Simulation summary

LiCuClBr (11-20) surface [P3m1], slab thickness = 3.9 Å
functional: GGA-PBEsol
surface formation energy: 0.13 J/m2

monoclinic silver(I) carbonate (001) surface, slab thickness = 14.8 Å
functional: r2SCAN+D3(BJ)
surface formation energy: 0.72 J/m2

TiMoN2 (11-20) surface [P-6m2], slab thickness = 3.5 Å
functional: r²SCAN
remark: doubtful: it includes the strain energy of another functional's geometry
surface formation energy: 1.46 J/m2

MgCuAl2 [Cmcm], (001) surface, 14.2 Å film
functional: LDA
remark: doubtful: it includes the strain energy of another functional's geometry
surface formation energy: 1.61 J/m2

PtNiSi2 [Pmn21], (100) surface, 14.0 Å film
functional: revPBE
remark: doubtful: it includes the strain energy of another functional's geometry
surface formation energy: 1.62 J/m2

CoNiSi4 [P4/mmm], (101) surface, 6.2 Å film
functional: GGA-PBE
remark: doubtful: it includes the strain energy of another functional's geometry
surface formation energy: 1.27 J/m2

Hf2MnCo [P4/mmm], (110) surface, 4.4 Å film
functional: PET-MAD-S 1.6 (machine-learned potential)
surface formation energy: 2.38 J/m2

PdNiSi2 (110) surface [Pmm2], slab thickness = 4.6 Å
functional: LDA
remark: doubtful: it includes the strain energy of another functional's geometry
surface formation energy: 1.34 J/m2

3R-copper indium oxide (11-20) surface, slab thickness = 5.0 Å
functional: MACE-MPA-0 (machine-learned potential)
surface formation energy: 0.88 J/m2

stannic oxide (0001) surface [P3_121], slab thickness = 10.4 Å
functional: SevenNet-0+D3(BJ) (machine-learned potential)
surface formation energy: 0.88 J/m2

YGaO3 (001) surface [C2/m], slab thickness = 6.0 Å
functional: GGA-PBEsol
surface formation energy: 1.42 J/m2

TiWCP (11-20) surface [R3m], slab thickness = 4.7 Å
functional: GGA-PBE
remark: doubtful: it includes the strain energy of another functional's geometry
surface formation energy: 1.98 J/m2